GGA-PBEsol run on cubic MgIr2O4 [#227], biaxially strained by +3% in the (001) plane, cell otherwise fixed finished: lowest optical-branch frequency at the BZ center (negative for an imaginary mode) = 127.3 cm⁻¹
SevenNet-l3i5+D3(BJ) (machine-learned potential) run on rhombohedral ordered NaTa0.5Nb0.5O3 [#146] finished: lowest optical-branch frequency at the BZ center (negative for an imaginary mode) = 66.74 cm⁻¹
SevenNet-0+D3(BJ) (machine-learned potential) run on trigonal ordered CdS0.5Se0.25Te0.25 [#156] finished: lowest optical-branch frequency at the BZ center (negative for an imaginary mode) = 22.59 cm⁻¹
PET-MAD-S 1.6 (machine-learned potential) run on monoclinic ordered Sn0.25Si0.25Ge0.5O2 [#10] finished: lowest optical-branch frequency at the BZ center (negative for an imaginary mode) = 149.9 cm⁻¹
GGA-PBEsol run on corundum-type indium oxide [#167], biaxially strained by -1.6% in the (0001) plane finished: lowest optical-branch frequency at the BZ center (negative for an imaginary mode) = 123.2 cm⁻¹
PET-OMat-S (machine-learned potential) run on monoclinic Sc2GaAl3N6 [#12] finished: lowest optical-branch frequency at the BZ center (negative for an imaginary mode) = 156.9 cm⁻¹
GGA-PBE run on NbReS4, 2D sheet finished: lowest optical-branch frequency at the BZ center (negative for an imaginary mode) = 141.6 cm⁻¹
GGA-PBE run on orthorhombic aluminum niobate [#65] finished: lowest optical-branch frequency at the BZ center (negative for an imaginary mode) = -97.41 cm⁻¹, mean high-frequency relative permittivity = 5.149, orientationally averaged refractive index in the long-wavelength limit = 2.269